Crystal & Space group & System & Functional & Remark & Result \\
\hline
amorphous GeSe2 & - & one CO2 molecule & r2SCAN+rVV10 & not checked against measurements; a learned potential made the glass; in some cells counted from a lower form of the glass & solution energy at the most stable site (relative to the free gas, negative if bound, median of 5 cells) -0.41 eV; ΔE$_{sol}$ with ZPE (most stable site, relative to the free gas, < 0 if bound, median of 5 cells) -0.40 eV \\
pristine (2×2) adatom–rest-atom Si(111) slab after HF adsorption at 5.9 per nm² & - & surface area of 1.53 nm² per cell & r2SCAN+rVV10 & a rebuilt layer, which a real surface needn't reach & ⟨q$_{Bader}$⟩, added H, CN_Si = 1 -0.64 e; average H–Si bond length of added H bonded to 1 Si 1.492 angstrom \\
bare Pt(111) & - & Cl atom (in Cl3Si; bonded to Si, and to Pt of the surface) of reacted SiHCl3 (split into Cl3Si (on Pt) and H (on Pt)), coverage 0.94 per nm² & r2SCAN ΔSCF on r2SCAN+rVV10 geometries & not checked against measurements; other products may be lower & Cl 2p3/2 binding energy shift relative to Cl bonded to Si in gas-phase SiHCl$_{3}$ (work function of the adsorbate-free surface added) -2.16 eV; Cl 2p3/2 BE shift, initial-state part (adsorbate-free surface WF added, reference: Cl bonded to Si in gas-phase SiHCl$_{3}$) 0.69 eV; electronic relaxation part of the work-function-corrected chlorine 2p3/2 XPS shift vs. Cl attached to Si in SiHCl$_{3}$ vapour (Φ of the adsorbate-free surface added) -2.85 eV \\
the gas-phase protolysis GeCl4 + (CH3)3CNH2 → GeCl3NHC(CH3)3 + HCl & - & - & ωB97M-V//ωB97X-D3(BJ) & - & Eckart transmission coefficient for the highest-energy transition state at 100 °C 1; Eckart transmission coefficient for the highest-energy transition state at 200 °C 1; Eckart transmission coefficient for the highest-energy transition state at 300 °C 1; Eckart transmission coefficient for the highest-energy transition state at 400 °C 1 \\
the reaction Ru(dmbd)(CO)3* → Ru(CH3C(CH2)C(CH2)CH2)(CO)3* + H* on Ru(10-15) precovered with 5.9 O per nm² & - & 1.69 nm² cell, dmbd: 2,3-dimethylbutadiene & optB88-vdW//rev-vdW-DF2 & the same calculation in rev-vdW-DF2 missed its lab check on clean surfaces' barriers; the barrier may be too high, as the path starts above the reactants' lowest state; the layer rearranges into a higher form than its reference, and a lower one may exist; the search may have missed a lower arrangement of the layer & transition-state energy relative to the adsorbed reactant 1.29 eV; energy of the activated complex relative to the reactant in the gas phase -1.84 eV \\
clean Ag(111) single-crystal surface & - & ordered monolayer of the phosphonic acid C6H7O3P (R-PO(OH)2 → RPO3H* + ½ H2, R = phenyl), 4.63 molecules per square nanometre, with 2 in the computational cell & r2SCAN+rVV10 on rev-vdW-DF2 geometries & not checked against measurements & average reaction energy per adsorbate (uncoated surface and gas as reference, negative = favourable) -1.79 eV; bare-substrate work function 4.53 eV \\
4H-silicon carbide & P6$_{3}$mc & Cl incorporated on the C sublattice next to As incorporated on the Si sublattice, 4H, Q = -1, total spin S = 1/2, h-site C and h-site Si, approximate C1 site symmetry & DD-PBE0 on HSE06 geometries & - & total spin population on the As atoms 0.00 electrons; total spin population on the C atoms 0.30 electrons; total spin population on the Cl atoms 0.02 electrons; total spin population on the Si atoms 0.68 electrons \\
ordered Hf$_{0.5}$Zr$_{0.5}$O$_{2}$ & P$\bar{1}$ & W incorporated on the Zr sublattice, atomically ordered alloy & r2SCAN meta-GGA & the spin is unsure; this charge state isn't settled & W local moment for q = +1 (PAW sphere) 0.85 μ_B; W local moment for q = 0 (PAW sphere) 1.65 μ_B; W local moment for q = -3 (PAW sphere) 0.76 μ_B \\
wurtzite Al$_{0.67}$Sc$_{0.33}$N(0001) film sandwiched between two Mo(110) electrodes under short-circuit boundary conditions & - & 8 cation planes thick, ordered alloy with zigzag chains of the rarer cation, bcc Mo strained to fit the film, abrupt single-domain model, with W in place of the metal of the electrode's first plane at its top interface, polarized away from the top interface, at the interface that the polarization points away from & r2SCAN+rVV10 & not checked against measurements & 2D density of Sc(film)···W(electrode) close contacts 15.7 per nm²; d$_{min}$(Sc_film–W_electrode) 2.71 angstrom; avg. contact length, film Sc to electrode W 3.31 angstrom \\
non-crystalline In-Zn oxide of metal composition In:Zn = 1:5 & - & Zn atom (with a share of the trapped electrons; neighbours O at 1.94 and 2.06 Å; nearest metal Zn at 2.43 Å; 2.04 Å from the defect) at interstitial H (charge -1; as a hydroxyl; nearest metals Zn at 2.0 Å, Zn at 2.3 Å, Zn at 2.5 Å, Zn at 2.5 Å and Zn at 2.8 Å) & r2SCAN meta-GGA & a learned potential made the glass; it may ionize in a larger cell; metals trap two of the electrons, and in HSE06 such forms are almost never as stable as charge +1 & excess s-electron population in the atomic sphere over that of the same atom in the absence of the defect 0.20 \\
pristine GaN(10$\bar{1}$0) & - & ordered monolayer of the alcohol C4H10O (R-OH → RO* + H*, R = butyl, H* on a surface anion) & r2SCAN+rVV10 on rev-vdW-DF2 geometries & this kind of calculation missed its lab check & grafting density σ with minimum energy per molecule (σ = 2.43, 3.04 or 4.06) 3.04 molecules/nm² \\
non-crystalline In-Ga oxide of metal composition In:Ga = 1:5 & - & O atom (bonded to 1 In and 2 Ga; 3.97 Å from the defect) at an O vacancy (charge +2; the missing O was bonded to 3 Ga; nearest metals Ga at 1.9 Å, Ga at 2.2 Å, Ga at 2.8 Å, Ga at 3.0 Å and Ga at 3.3 Å) & LAK on r2SCAN geometries & such values missed their lab check; a learned potential made the glass; includes a lasting rearrangement of the glass & ¹⁷O quadrupole coupling C_Q (eQV_zz/h) 5.09 MHz \\
interstitial H near the interface of SiO2 on relaxed Si0.25Ge0.75(001) & - & on the a-SiO$_{2}$ side, 2.8 Å from interface 2, bonds: 1 Ge at charge +1, 1 H at charge -1 & HSE06 hybrid DFT & one site in one model; the defect moves or rebonds away from this site; its depth differs with its charge; this method missed its lab check; includes rebonding & vertical charge transition level above the Si$_{0.25}$Ge$_{0.75}$ VBM (charge +1 → 0) 0.90 eV; structural relaxation energy after vertical charging, q = +1 to q = 0 0.77 eV; ΔQ (+1/0) 7.8 amu^½ Å \\
hydroxylated anatase TiO2(001), with 4.7 terminal OH per nm² & - & surface O atom (bonded to 2 H and Ti; donating an H bond to Br, donating an H bond to O; 0.1 Å above the adsorbate-free surface's top heavy atom) beside reacted HBr (split into Br (with no bond to the surface) and H (on O)), coverage 0.78 per nm² & r2SCAN+rVV10 & the real surface's full reconstruction is left out; other products may be lower & distance from O to its nearest bonded H neighbour 1.02 angstrom; distance from O to its farthest bonded H neighbor 1.08 angstrom; O–Ti bond length 1.91 angstrom; r(H···O) as hydrogen-bond donor 1.51 angstrom; r(H···Br) as hydrogen-bond donor 1.86 angstrom \\
amorphous In-Ga oxide (In:Ga = 1:2) & - & 14 non-hydroxyl O atoms (those within 4 Å of the defect) at interstitial H (charge +1; as a hydroxyl; nearest metals Ga at 2.3 Å, In at 2.7 Å, Ga at 3.1 Å, In at 3.3 Å and Ga at 3.3 Å) & r2SCAN meta-GGA & not checked against measurements; a learned potential made the glass; without the cell's charged background, about 0.2 eV higher per unit of positive charge & mean O 1s binding energy shift in the initial-state approximation, relative to the same atoms without the defect 0.14 eV \\
GaF3(01-12) at its sixfold site & - & reaction Ga* + F* + SiBr4(g) → GaBr* + SiFBr3(g) at a top Ga atom (originally bonded to 6 F), 2.01 nm² cell & RPBE//r2SCAN+rVV10 & not checked against measurements & ligand-uptake reaction energy -0.67 eV \\
zb-AlN:Zn,Sn with Zn on 12.5% and Sn on 12.5% of cation sites & - & cell and ions relaxed to zero stress, single Al$_{36}$Zn$_{6}$Sn$_{6}$N$_{48}$ SQS cell & r2SCAN+rVV10 & not checked against measurements & lattice parameter a 4.459 angstrom \\
AlN & P63mc & O on N's site at the threading screw (c-type) dislocation, Burgers vector [0001], line along [0001], lowest core structure found, one defect per 10.0 Å of line & HSE06 on r2SCAN geometries & the same calculation in r2SCAN missed its lab check in Si & dislocation binding energy for a Fermi level 1.8 eV above the valence band maximum, positive if attractive 1.61 eV; dislocation binding energy for a Fermi level 3.94 eV above the valence band maximum, positive if attractive 2.80 eV \\
H interstitial in amorphous In-Mg-O (In:Mg = 5:1) & - & mean over samples & HSE06 + transition-state theory with r2SCAN prefactors & a learned potential made the glass; the activation energy is too high, to judge by measurements on In-Ga-Zn oxides & log10 D (cm²/s) at 100 °C, q = +1 -18.2; log10 D (cm²/s) at 200 °C, q = +1 -14.7; log10 D (cm²/s) at 300 °C, q = +1 -12.4; log10 D (cm²/s) at 400 °C, q = +1 -10.8 \\
Mo(110) slab with a p(2×1) array of O adatoms in threefold-coordinated hollows (½ monolayer) & - & N atom (bonded to 2 C and Hf, and to Mo of the surface; one of 2 alike) of intact adsorbed Hf(NEtMe)4, at a coverage of 0.55/nm² & RPBE ΔSCF on r2SCAN+rVV10 geometries & its lab check passed, but had no case like this; at best metastable, as a reacted form is lower & BE(N 1s) relative to the Fermi edge with single-line experimental calibration 397.70 eV \\
layered hexagonal Al$_{0.75}$Sc$_{0.25}$N, held flat, with Si substituted on 6.25% of cation sites and 2.08% of cation sites left vacant for charge compensation & - & -2% biaxial strain relative to the wurtzite phase's (0001) plane, one Al$_{32}$Sc$_{12}$Si$_{3}$N$_{48}$ SQS cell & r2SCAN+rVV10 & - & effective coordination number around N 3.1; average length of bonds to N 1.823 angstrom \\
HNMe2 adsorbed on bare Ge(111), with adatoms and rest atoms (2×2) & - & molecularly adsorbed at 0.60 per nm² & HSE06-D3//r2SCAN+rVV10 & the same calculation in r2SCAN+rVV10 missed its lab check & E$_{slab}$+ads − E$_{slab}$ − E$_{ads}$,free -0.83 eV \\
CHCCCHCHC(a) → CCHCHC(a) + CHC(a) on oxygen-precovered rhodium (211) at 5.6 O nm⁻² & - & in-plane cell area 1.07 nm² & harmonic transition-state theory on optB88-vdW//rev-vdW-DF2 & the same calculation in rev-vdW-DF2 missed its lab check on clean surfaces' barriers; the layer rearranges into a higher form than its reference, and a lower one may exist; the search may have missed a lower arrangement of the layer & log10 of the forward rate constant in s⁻¹ at 200 °C 2.3; log10 of the forward rate constant in s⁻¹ at 300 °C 4.3; log10 of the forward rate constant in s⁻¹ at 400 °C 5.7; log₁₀(k_−1/s⁻¹), reverse step, per site with θ = 1 for each reacting adsorbate, T = 300 °C 0.2 \\
monoclinic gallia & - & Ga vacancy next to F incorporated on the O sublattice, mean bond lengths 1.84 Å to the 4 O neighbours of the Ga site and 1.91 Å to the 3 Ga neighbours of the O site, net magnetization 3 μB at charge +1 and 2 μB at charge 0, metastable configuration of charge +1 & r2SCAN meta-GGA & one charge would lose its carrier to a band; the host also self-traps holes; from an extrapolated curve; such barriers missed their lab check, and real ones can be far lower & ΔE$_{b}$ for hole capture, q = 0 (classical, from potential energy curves along the configuration coordinate) 0.19 eV; Marcus barrier height for hole trapping at the defect with charge 0 0.19 eV \\
dissociation of adsorbed SiIOH into adsorbed OH and SiI on the Si-terminated (112) surface of tetragonal MoSi$_{2}$ & - & - & rev-vdW-DF2 & this method missed its lab check & transition-state energy relative to the adsorbed reactant 0.37 eV \\
amorphous mixed oxide of indium, gallium and zinc in the atomic proportions 1:4:1 & - & H atom (of a hydroxyl; nearest O at 0.989 and 1.72 Å; its O has Ga at 1.91 Å (which has 4 O), Zn at 2.19 Å (4 O), In at 2.37 Å (6 O)) at interstitial H (charge +1; as a hydroxyl; nearest metals Ga at 2.3 Å, Zn at 2.3 Å, Ga at 2.4 Å, Ga at 2.5 Å and In at 2.8 Å) & HSE06 on r2SCAN geometries & such values missed their lab check, which had only other elements; a learned potential made the glass & nuclear quadrupole coupling constant C_Q of ²H 0.216 MHz; η (EFG) 0.04 \\
uncovered (100) face of copper & - & C atom (bonded to O and Mo, and to 2 Cu of the surface; one of 2 alike) of intact adsorbed Mo(CO)6, at a coverage of 0.99/nm² & r2SCAN ΔSCF on r2SCAN+rVV10 geometries & not checked against measurements; at best metastable, as a reacted form is lower & C 1s core-level shift (work function of the adsorbate-free surface added) with respect to C bound to O and Mo in gaseous molybdenum hexacarbonyl -3.48 eV; initial-state part of the C 1s shift (relative to C bonded to O and Mo in gaseous hexacarbonylmolybdenum, after adding the adsorbate-free surface's work function) 0.35 eV; final-state (screening) part of the C 1s shift (relative to C bonded to O and Mo in gaseous hexacarbonylmolybdenum, after adding the adsorbate-free surface's work function) -3.83 eV \\
sphalerite (zinc(II) sulfide) & - & Cr incorporated on the Zn sublattice, lowest-energy structure taken separately for each charge & HSE06 hybrid DFT & not checked against measurements & formation energy change ΔE$_{form}$ at the VBM for defect charge +1 and a -1.5% hydrostatic change in cell volume 26 meV; formation energy change ΔE$_{form}$ at the VBM for defect charge +1 and a +1.5% hydrostatic change in cell volume -25 meV; formation energy relative to the unstrained crystal at -2% biaxial strain in the (001) plane, most stable orientation, defect charge +1, Fermi energy at the valence band edge 26 meV; formation energy relative to the unstrained crystal at +2% biaxial strain in the (001) plane, most stable orientation, defect charge +1, Fermi energy at the valence band edge 8 meV; change in defect formation energy at -1% strain under uniaxial stress along [110] for charge state +1, most favorable orientation, Fermi level at the VBM 41 meV; change in defect formation energy at +1% strain under uniaxial stress along [110] for charge state +1, most favorable orientation, Fermi level at the VBM -18 meV \\
(101)-oriented alpha-cristobalite SiO$_{2}$ with 4.9 Q3 Si-OH surface sites per nm² & - & band of the Si-O stretch of OH bonded to Ru and Si (mixed with the bend of CH bonded to two C and Ru; one mode per cell) at the reacting site after the step O-H* + RuCp2 → O-Ru(C5H5)* + CpH, in-plane cell area of 1.6 nm² & rev-vdW-DF2 & such values missed their lab check in r2SCAN+rVV10; the product may have lower forms & harmonic frequency 836 cm-1 \\
reactant complex of the gas-phase abstraction Ru(MeCp)2 + NH2 → Ru(cyclo[C(CH2)CHCHCHCH])(MeCp) + NH3 & - & spin-1/2 state & r2SCAN-D4//ωB97X-D3(BJ) & not checked against measurements & 298 K enthalpy referenced to the isolated reactants -8.5 kJ mol⁻¹ \\
amorphous mixed oxide of indium, gallium and zinc in the atomic proportions 2:3:1 & - & Ga atom (bonded to 4 O; 3.76 Å from the defect) at an O vacancy (charge +2; the missing O was bonded to 1 In, 1 Ga and 1 Zn; nearest metals Zn at 1.7 Å, Ga at 1.9 Å, In at 2.3 Å, Ga at 3.5 Å and Ga at 3.8 Å) & r2SCAN meta-GGA & not checked against measurements; a learned potential made the glass; without the cell's charged background, about 0.2 eV higher per unit of positive charge; with the core hole its sign may differ & Ga 1s binding energy shift in the initial-state approximation, relative to the Ga mean in the pristine film 0.25 eV; initial-state gallium 1s core-electron binding energy minus that of the same atom without the defect 0.12 eV \\
a Si vacancy near the interface of SiO2 on relaxed Si0.75Ge0.25(001) & - & 1.2 Å into the Si0.75Ge0.25 from interface 1, at a site bonded to 1 Ge + 1 O + 2 Si & HSE06 hybrid DFT & one site in one model & net spin magnetic moment in charge state +2 0.00 μ_B; closest O···Ge approach across the vacancy at charge state +2 2.09 angstrom \\